DFT results

| Crystal | Space group | Case | Method | Remark | Result |
|---|---|---|---|---|---|
| BP | F4̄3m | in shear on (111) along [11-2], other stresses relaxed | DFT-r2SCAN | - | stiffness of the softest long-wavelength acoustic wave (at 38.5% shear strain) 26.3 GPa |
| substitutional Fe on an Ga site near the amorphous Al₂O₃/amorphous InGa₃Zn₂O₈ interface | - | 0.4 Å into the amorphous InGa3Zn2O8 from interface 1, at a site bonded to 4 O | DFT-HSE06 | one site in one model; this method missed its lab check | isotropic Fe-57 hyperfine coupling of the atom with the most spin (charge state +3) -18.1 MHz |
| low-cristobalite SiO₂(101) (single-silanol coverage: 4.9 nm⁻²) | - | band of the torsion of OH bonded to Si (mixed with the bend of OH bonded to Ru; the higher in wavenumber of 2 such; one mode per cell) at the reacting site after the step O-Ru(C5H5)(CO)2* + H2O → O-Ru(OH)(CO)2* + CpH (earlier: RuCpEt(CO)2 binds at O-H and loses Et as C2H6), 1.6 nm² cell | r²SCAN+rVV10 | not checked against measurements; the product may have lower forms | infrared intensity (per cell, field normal to the surface) 33 km/mol |
| amorphous Si₃N₄ surface terminated with 4.3 NH₂ and 4.3 NH per nm² | - | etch step (*N)2(*NH)Si(NH2) + HF(g) → (*N)(*NH)SiF(NH2) + *NH (HF breaking the Si-N back bond (to *N)), at the Si that starts bonded to N at 1.71, N at 1.71, N at 1.81 and N at 1.85 Å, whose 1.85 Å bond breaks, 1.16 nm² cell | r²SCAN+rVV10 | not checked against measurements; one patch of a glass that a learned potential made; one site of one small amorphous model; the surface is metastable, as it has a lower form | adsorption energy before reaction (negative if bound) -0.95 eV |
| amorphous gallium-zinc oxide (1:1 Ga:Zn) | - | O atom (bonded to 3 Ga; 1.87 Å from the defect) at interstitial H (charge -1; as a hydroxyl; nearest metals Zn at 2.2 Å, Zn at 2.5 Å, Ga at 2.7 Å, Ga at 2.8 Å and Ga at 3.0 Å) | LAK on r²SCAN geometries | such values missed their lab check; a learned potential made the glass; metals trap two of the electrons; the sign means little, as η is near 1 | quadrupole coupling C_Q of ¹⁷O -4.39 MHz |
| pristine (110) facet of Cu | - | ordered monolayer of the phosphonic acid C6H7O3P (R-PO(OH)2 → RPO3H* + ½ H2, R = phenyl), 3.72 molecules per nm², 1 per cell | BEEF-vdW on rev-vdW-DF2 geometries | not checked against measurements; a thicker slab binds a little more weakly | reaction energy per molecule (from the uncoated surface and the gas, negative if favourable) -1.73 eV |
| c-Si | - | gold–sulfur defect pair (Au_{Si}–S_{Si}), net spin 1 μB at charge 0 and 0 μB at charge -1 | DD-r²SCAN | such values missed their lab check | emission width at 0 K (hole capture at charge -1) 0.11 eV |
| single layer of SnS-type SnGeSeTe with Ge and Se in the upper sublayer and Sn and Te in the lower sublayer | - | uniform polarization reversal at fixed lattice | DFT (LDA) | not checked against measurements; the gap closes away from the polar form, so it's sensitive to the k-mesh | switching barrier 106.64 meV per 4-atom cell |
| diamond-cubic Ge | Fd-3m | S on Ge's site next to interstitial O, at the measured lattice, charge +1, Cs symmetry, local vibrational mode: the 3rd highest of 3 | DFT-r2SCAN | the cell may be too small | isotope shift of the harmonic wavenumber (³⁴S in place of ³²S at the defect's S) -6.9 cm-1 |
| HfO₂ | Pca2₁ | yttrium–hydrogen defect pair (Y_{Hf}–Hᵢ), charge -2, C1 symmetry, local vibrational mode: the 3rd highest of 3 | HSE06 at r²SCAN's lattice | - | harmonic wavenumber (96-site cell, one k-point) 1135 cm-1 |
| Rh | Fm3̄m | ledge along [11̄0] on the (110)-oriented surface, unreconstructed, one layer high, from the vicinal (5 5 -1) surface with terraces 9.4 Å wide | DFT-PBEsol | rough, as it depends on the slab's thickness; such dipoles came out smaller than the few measured ones | step dipole moment per period (positive if it lowers the work function) -0.057 D |
| amorphous gallium-zinc oxide (2:1 Ga:Zn) | - | Ga atom (bonded to 4 O; 3.23 Å from the defect) at interstitial H (charge -1; as H on metal; nearest metals Ga at 1.6 Å, Ga at 2.5 Å, Zn at 2.6 Å, Ga at 2.9 Å and Ga at 3.1 Å) | HSE06 on r²SCAN geometries | such values missed their lab check; a learned potential made the glass; usually not the lowest form at this charge | quadrupole coupling C_Q of ⁷¹Ga 11.4 MHz |